Simulation summary

[rMS-RPBEl] Ag1 As2 Sc3 Se2 (P-4m2, tetragonal): effective mass of electrons = 1.43 m₀
[r2SCAN] Al2 B2 N5 Y1 (Imm2, orthorhombic): effective mass of electrons = 0.42 m₀
[HLE16] Cd4 Hg2 S4 Se1 Te1 (P1, triclinic): effective mass of electrons = 0.17 m₀
[r²SCAN+SOC] CaYAgTe3 (Cmcm): effective mass of electrons = 0.72 m₀
[r2SCAN] Cs2 I1 K1 O1 (P4/mmm, tetragonal): effective mass of electrons = 0.40 m₀
[PBEsol+SOC] Ga1 Se2 Y1 (Pm, monoclinic) (remark: doubtful): effective mass of electrons = 0.39 m₀
[HSE06] strontium thiogallate (I422, tetragonal): effective mass of electrons = 0.42 m₀
[LDA] Au1 Ba1 H3 (R3m, rhombohedral) (remark: doubtful: the gap is so narrow that the bands may be inverted): effective mass of electrons = 0.26 m₀